DFT results

According to HSE06, AgGaS₂ [P3m1] (on the lattice of AgAlS2) has a theoretical minimum direct energy gap of 2.158 eV, a shear modulus (VRH average) of 26.71 GPa, a modulus of elasticity (Hill average) of 72.93 GPa, a c11 of 130.9 GPa, a c12 of 68.23 GPa and a c13 of 55.94 GPa. When unstrained AgGaS2 (I-42d) is measured, the band gap is 2.7 eV, the shear modulus is 19 GPa and the Young's modulus is 52 GPa.
According to HSE06, Cd₄HgSe₂Te₃ [R3m] (at 4 GPa) has a theoretical minimum direct energy gap of 0.891 eV.
At the AM05 level, ScAgO₂ [P3m1] shows a theoretical minimum direct energy gap of 1.819 eV.
At the SCAN0 level, CoI₃ [C2/m] (+1.6% uniaxial strain along [010]) shows a theoretical minimum direct energy gap of 2.649 eV.
At the TPSSh level, In₃Ga₂P₂As₃ [Imm2] shows a theoretical minimum direct energy gap of 0.828 eV.
At the optPBE-vdW level, ordered Ga₀.₆₂₅Al₀.₃₇₅P [Amm2] shows a theoretical minimum direct energy gap of 1.719 eV.
According to PBEsol, TlAuCdS2 [P2/c] has a theoretical minimum direct energy gap of 1.359 eV.
At the HSE06 level, BeAu₂F₄ [I4̄2m] (on the lattice of BeAg2F4) shows a theoretical minimum direct energy gap of 0.957 eV.